Computed values

| crystal | system | functional | remark | initial-state O 1s binding-energy shift (relative to its element's mean in the defect-free film) [eV] | initial-state O 1s binding-energy shift (relative to the same atom without the defect) [eV] |
|---|---|---|---|---|---|
| low-density non-crystalline InGaZnO4 (mass density 5.24 g/cm³) | O atom (bonded to 1 Ga and 3 Zn; 2.97 Å from the defect) at an O vacancy holding one H (charge -1; as H on metal; the missing O was bonded to 2 Ga and 1 Zn; nearest metals Ga at 1.8 Å, Ga at 1.9 Å, Zn at 2.4 Å, Zn at 3.1 Å and Zn at 3.3 Å) | r2SCAN | not checked against measurements; a learned potential made the glass; metals trap two of the electrons, and in HSE06 such forms are almost never as stable as charge +1; without the cell's charged background, about 0.2 eV higher per unit of positive charge; with the core hole its sign may differ | 0.07 | 0.20 |